DFT results

With BLYP, we obtain for tetragonal SrAl2Te4 [No. 125] a hole effective mass (harmonic mean over directions) of 0.578 mₑ.

Calculations on Cs3TaS2Se2 [Fmm2] with r2SCAN (remark: doubtful) yield a hole effective mass (harmonic mean over directions) of 2.070 mₑ.

Calculations on tetragonal Ti2Pd2AlSb [No. 122] with PBEsol yield a hole effective mass (harmonic mean over directions) of 1.526 mₑ.

With r2SCAN, we obtain for orthorhombic Ta3Mn3Co3Al2Ga [No. 44] a hole effective mass (harmonic mean over directions) of 0.578 mₑ, a Voigt–Reuss–Hill shear modulus of 141.4 GPa, a modulus of elasticity (Hill average) of 352.1 GPa, an alloy formation enthalpy from the F-43m parent compounds TaMnCoGa and TaMnCoAl of -0.948 meV per atom, a Poisson's ratio (Hill) of 0.244 and a longitudinal wave velocity of the polycrystalline aggregate of 6.198 km s⁻¹.

With rev-vdW-DF2, we obtain for triclinic In4Se3S [No. 1] a hole effective mass (harmonic mean over directions) of 0.267 mₑ and an alloy formation enthalpy from the C2/m parent compounds InSe and InS of 3.672 meV per atom.

Calculations on LaTaN2O [Pmc21] with r2SCAN+D3(BJ) yield a hole effective mass (harmonic mean over directions) of 1.390 mₑ.

Calculations on orthorhombic ScPoBr [No. 59] with r2SCAN+D3(BJ) (remark: doubtful) yield a hole effective mass (harmonic mean over directions) of 0.301 mₑ.

With PBEsol, we obtain for Be3HgS4 [P-43m] a hole effective mass (harmonic mean over directions) of 0.542 mₑ, a Voigt–Reuss–Hill shear modulus of 39.99 GPa, a modulus of elasticity (Hill average) of 103.9 GPa, a single-crystal elastic constant C11 of 126.3 GPa, a single-crystal elastic constant C12 of 66.07 GPa and a single-crystal elastic constant C44 of 48.35 GPa.

Calculations on monoclinic Cs2ZnSnTe2Se2 [No. 5] with LDA yield a hole effective mass (harmonic mean over directions) of 0.496 mₑ, a Voigt–Reuss–Hill shear modulus of 11.52 GPa, a modulus of elasticity (Hill average) of 29.76 GPa, a maximum phonon frequency at Γ (simulation cell) of 226.6 1/cm, an alloy formation enthalpy from the I-42m parent compounds Cs2ZnSnTe4 and Cs2ZnSnSe4 of 16.20 meV per atom and a Poisson's ratio (Hill) of 0.292.

With r2SCAN, we obtain for tetragonal CsPb2F5 [No. 139] a hole effective mass (harmonic mean over directions) of 0.884 mₑ.

Calculations on orthorhombic Li4SnO4 [No. 63] with LDA yield a hole effective mass (harmonic mean over directions) of 1.438 mₑ.

Calculations on monoclinic Ba3Sr3Ta2N6 [No. 6] with PBEsol (remark: doubtful) yield a hole effective mass (harmonic mean over directions) of 1.489 mₑ.

With r2SCAN+rVV10, we obtain for a 2D form of γ-palladium(II) chloride (1 ML) a hole effective mass (harmonic mean over directions) of 1.288 mₑ.

With r2SCAN, we obtain for monoclinic NaLi3C4N4 [No. 6] (remark: doubtful: the cell isn't fully relaxed) a hole effective mass (harmonic mean over directions) of 5.480 mₑ.

Calculations on tetragonal KLaZrSnO6 [No. 82] with r2SCAN (remark: doubtful) yield a hole effective mass (harmonic mean over directions) of 1.672 mₑ.

Calculations on tetragonal GaAl2P2Sb [No. 119] with LDA yield a hole effective mass (harmonic mean over directions) of 0.213 mₑ.